When NbOCl3 (#113) is calculated with r2SCAN+rVV10, the mean Bader basin volume V_Bader of Nb is 10.4 Å^3, the mean Bader basin volume V_Bader of O is 14.8 Å^3 and the mean Bader basin volume V_Bader of Cl is 29.6 Å^3.

We ran r2SCAN meta-GGA on CaMg4S5 (#12) and found that its electron effective mass m* is 0.56 mₑ.

We ran r2SCAN+rVV10 on C14H13N3O3S (P21) and found that its electron effective mass m* is 5.20 mₑ.

We ran r2SCAN+rVV10 on C12H16F4O4 (#2) and found that its ∂Eg/∂p is -35.9 meV/GPa, its computed band gap volume deformation potential is 0.51 eV, its computed derivative of the smallest direct gap with respect to ln V is 0.53 eV and its modulus of hydrostatic compression is 14.2 GPa.

We ran HSE06 hybrid DFT on Sr2ErMoO6 (#14) (remark: 4f levels left out) and found that its computed band gap is 1.2 eV.

When Y4Ni3Rh (#25) is calculated with r2SCAN meta-GGA, the elastic stiffness constant C11 is 109 GPa, the elastic stiffness constant C12 is 76.1 GPa, the elastic stiffness constant C13 is 61.8 GPa, the elastic stiffness constant C22 is 111 GPa, the elastic stiffness constant C23 is 80.3 GPa and the elastic stiffness constant C33 is 109 GPa.

We ran r2SCAN meta-GGA on LaAu2Al5 (#71) and found that its abs. cross section per particle volume (small sphere in water, 400–700 nm) is 9.5 μm²/μm³ and its abs. cross section per particle volume (small sphere in water, 700–1350 nm) is 4.1 μm²/μm³.

When Ca2MnRh2 (#71) is calculated with r2SCAN meta-GGA, the modulus of rigidity is 32.4 GPa, the Young modulus is 85.5 GPa, the ν is 0.32, the ρ_calc is 5.49 g/cm^3, the modulus of hydrostatic compression is 76.7 GPa and the universal elastic anisotropy (AU) is 0.35.

When Yb2Fe12P7 (#174) is calculated with r2SCAN meta-GGA, the mean atoms-in-molecules (AIM) charge on Yb is 1.42 e, the mean atoms-in-molecules (AIM) charge on Fe is 0.43 e and the mean atoms-in-molecules (AIM) charge on P is -1.15 e.

We ran r2SCAN+rVV10 shifted to the HSE06 gap on Ba2Se3 (#36) and found that its computed absorption onset relative to the band gap is 0.11 eV, its photon energy hν at the 10 per micron onset of direct absorption is 2.36 eV, its coefficient of direct absorption for 589 nm light is 0.027 per μm and its ideal solar cell efficiency for a 0.5 μm thick absorber with direct absorption only is 17.4 %.

We ran r2SCAN+U on AgNi3(HPO4)2(PO4) (#15) and found that its Weiss constant θ is -6.2 K.

We ran r2SCAN meta-GGA on Gd3ONS2 (#12) and found that its density of states effective mass for electrons is 1.9 mₑ, its NC (300 K) is 6.3e+19 cm⁻³, its energy of the next same-spin conduction band above the lowest conduction band is 0.06 eV, its effective hole mass is 1.8 mₑ, its DOS effective mass m*_DOS (holes) is 2.7 mₑ and its Nv at room temperature is 1.1e+20 cm⁻³.

When Ni(PF6)2 (P-1) is calculated with r2SCAN+U+rVV10, the computed minimum direct band gap is 5.13 eV.

We ran r2SCAN meta-GGA on BaPt2B (#46) and found that its real permittivity ε′ at 633 nm is -1.7 and its ε2 at 633 nm is 15.

When cubic double perovskite Ba2GdNbO6 is calculated with r2SCAN meta-GGA, the bulk modulus B is 145 GPa.

We ran r2SCAN meta-GGA on Sc2PtGe (P21/m) and found that its unscreened intraband plasma energy is 2.08 eV, its minimum unscreened plasma energy over polarizations is 0.81 eV, its lowest plasmon energy is 13.84 eV, its solar-weighted absorptance of an optically thick sample is 45 %, its T_lum (film thickness 10 nm) is 26 % and its bandwidth of hyperbolic dispersion is 0.00 eV.

When Ba2Ni2In3 (#12) is calculated with r2SCAN meta-GGA, the abs. cross section per particle volume (small sphere in water, 400–700 nm) is 21 μm²/μm³ and the abs. cross section per particle volume (small sphere in water, 700–1350 nm) is 7.1 μm²/μm³.

When LuInBr6 (#5) is calculated with r2SCAN+rVV10 shifted to the HSE06 gap, the photon energy hν at the 1 per micron onset of direct absorption is 3.91 eV, the computed absorption onset relative to the band gap is 0.13 eV, the photon energy hν at the 10 per micron onset of direct absorption is 4.12 eV, the coefficient of direct absorption for 589 nm light is 0.00 per μm and the ideal solar cell efficiency for a 0.5 μm thick absorber with direct absorption only is 0.1 %.

We ran r2SCAN meta-GGA on Ta2NbBe9 (R-3m) and found that its ρλ figure of merit along the worst transport axis is 24.0 ×10⁻¹⁶ Ω m².

We ran r2SCAN meta-GGA on BiPtSbO6 (#163) and found that its mh (∥ ab) is 2.5 mₑ and its hole eff. mass (c direction) is 0.99 mₑ.

When CuTeF6 (P-1) is calculated with HSE06 hybrid DFT, the magnitude of the largest Cu magnetic moment within atomic spheres is 0.83 Bohr magnetons.

When La7SbBr12 (#148) is calculated with r2SCAN+rVV10, the Fermi-level density of states is 0.37 per eV per atom.

When C16H18O2 (#15) is calculated with r2SCAN+rVV10, the b-axis electron effective mass is 1.1 mₑ and the electron effective mass along [001] is 1.8 mₑ.

When B2 ZrRu is calculated with r2SCAN meta-GGA, the colour parameter L* is 76, the a* (CIELAB colour) is 2, the yellowness (b*) is 2 and the C*ab is 3.

When Zr2ZnAl2 (#12) is calculated with r2SCAN meta-GGA, the unscreened intraband plasma energy is 2.74 eV, the minimum unscreened plasma energy over polarizations is 2.25 eV, the lowest plasmon energy is 15.52 eV, the solar-weighted absorptance of an optically thick sample is 47 %, the T_lum (film thickness 10 nm) is 29 % and the bandwidth of hyperbolic dispersion is 0.00 eV.

When K2SrZrTe4 (P2/m) is calculated with r2SCAN+rVV10, the convex hull distance ΔE_hull is 28 meV/atom, the energy of cohesion is 3.87 eV atom⁻¹, the ρ_calc is 4.49 g/cm^3 and the DFT+SOC formation energy is -1.387 eV atom⁻¹.

We ran r2SCAN+U on MnGaMoO6 (#102) and found that its principal component of the electric field gradient at the manganese site is -2.66 ×10²¹ V/m², its (Vxx − Vyy)/Vzz at the Mn site is 0.65, its Mn quadrupolar coupling constant CQ (absolute value) is 21.2 MHz, its highest NQR transition frequency for Mn is 5.95 MHz, its principal component of the electric field gradient at the gallium site is 1.48 ×10²¹ V/m² and its (Vxx − Vyy)/Vzz at the Ga site is 0.93.

We ran r2SCAN+rVV10 on CeTeSe (#71) and found that its heat of formation is -1.8 eV atom⁻¹.

We ran r2SCAN+U on Cs2Cu2Si8O19 (#11) and found that its mean Bader basin volume V_Bader of Cs is 37.1 Å^3, its mean Bader basin volume V_Bader of Cu is 14.6 Å^3, its mean Bader basin volume V_Bader of Si is 2.8 Å^3 and its mean Bader basin volume V_Bader of O is 18.1 Å^3.

When Fe6Ni2Pt (#12) is calculated with r2SCAN meta-GGA (remark: metallic, and in good metals electrons carry most of the heat), the Pugh's ductility index (B/G) is 3.47, the longitudinal acoustic velocity is 5.17 km s⁻¹, the shear-wave speed cs is 2.36 km s⁻¹, the vm is 2.66 km s⁻¹, the characteristic Debye temperature Θ is 345 K and the minimum lattice thermal conductivity is 1.0 W/m-K.

We ran r2SCAN meta-GGA on CePt2Ge2 (#129) and found that its largest spin magnetic moment in an atom-centered sphere is 0.95 Bohr magnetons.

We ran r2SCAN meta-GGA on RbFeIrAs2 (I-4m2) and found that its mean Bader basin volume V_Bader of Rb is 26.3 Å^3, its mean Bader basin volume V_Bader of Fe is 12.4 Å^3, its mean Bader basin volume V_Bader of Ir is 22.4 Å^3 and its mean Bader basin volume V_Bader of As is 25.6 Å^3.